First-principles data

## antipolar o-ZrO2 (100) film (Pbca, freestanding, 6 cation layers thick), indexed on a 10.1 × 5.3 × 5.1 Å cell, with 2 × (O replaced by NH) on each face per 27 Å² cell
HSE06 on r²SCAN+rVV10 geometries results
remark: not checked against measurements; sensitive to the arrangement of H; the k-mesh can miss a band edge
electron affinity measured from the bulk E_C to the mean of the two surface vacuum levels: 1.50 eV

## isolated slab with 8 metal-atom layers built from bulk ferroelectric Pca21 HfO2 in the (011) orientation, polar axis c, with 1 × (O added as a peroxide) on each face per 37 Å² cell
one-shot HSE06 on r²SCAN+rVV10 orbitals and geometries results
remark: not checked against measurements; it may have no barrier to the lower form; only metastable; the k-mesh can miss a band edge
EA (bulk band edge, positive polar face): 0.46 eV
χ (bulk CBM, P⁻ surface): 1.66 eV

## isolated slab with 6 metal-atom layers built from bulk ferroelectric Pca21 Hf0.5Zr0.5O2 in the (001) orientation, polar axis c, Hf and Zr in alternate planes, at -3% biaxial strain, with 1 × (OH⁻ added on the positive face and H⁺ added on the negative face) per 25 Å² cell
r²SCAN+rVV10 results
remark: not checked against measurements; sensitive to the arrangement of H; the k-mesh can miss a band edge
EA (bulk band edge, positive polar face): 2.15 eV
χ (bulk CBM, P⁻ surface): 2.78 eV